At the HSE06 ΔSCF on r2SCAN geometries level, an O atom (of a hydroxyl; neighbours Ga at 1.92 Å (which has 5 O), Ga at 1.95 Å (4 O); H at 0.989 Å; 0.99 Å from the defect) at interstitial H (charge +1; as a hydroxyl; nearest metals Ga at 2.4 Å, Ga at 2.4 Å, Ga at 2.4 Å, Ga at 2.5 Å and Ga at 2.9 Å) in amorphous Ga-Zn-O with Ga:Zn = 5:1 (remark: a learned potential made the glass; without the cell's charged background, about 0.2 eV higher per unit of positive charge) shows a ΔBE(O 1s) relative to the O mean in the defect-free film of 1.66 eV.
At the optB88-vdW//rev-vdW-DF2 level, the bond scission step AlI3* → AlI2* + I* on the Al/Ni-terminated (110) facet of NiAl at an initial coverage of 7.5 Cl* per nm² (supercell area of 0.94 nm²) (remark: the same calculation in rev-vdW-DF2 missed its lab check on clean surfaces' barriers; the saddle has no imaginary mode on a rigid slab; any barrier to entering the layer is left out) shows a TS energy vs. gas-phase reactant of -0.86 eV.